First-principles data

Na3Cr3SnO8 (space group R-3m) was studied in r2SCAN+U, where its spacing between the uppermost valence band and the next one of like spin equals 0.10 eV.
monoclinic SrFe₂O₄ (strontium iron oxide) (space group P2₁/m, no. 11) was studied in r2SCAN+U, where its spacing between the uppermost valence band and the next one of like spin equals 0.04 eV.